First-principles data

1. beta-trisilicon tetranitride in P63/m, vacant N site (Va_N), charge -2, spin 1/2, on the N site with 3 Si at a mean 1.74 Å, about Cs symmetry, nucleus: N with 3 Si at 1.70 to 1.83 Å, 1.83 Å from the atom with the most spin: r2SCAN on HSE06 geometries ¹⁴N nuclear quadrupole coupling constant -2.39 MHz, site spin magnetisation (Voronoi-cell integration) 0.063 electrons